CoPt₆Sn in P4/mmm was studied in GGA-PBEsol (remark: doubtful), where its MAE (positive for easy axis) equals -0.032 meV per atom and its magneto-crystalline anisotropy energy (MAE) per volume (positive values favour an easy axis) equals -0.343 MJ/m³. Within DFT-LDA, MnAu₂In in Pmmm (remark: doubtful) is found to have a MAE (positive for easy axis) of -0.006 meV per atom.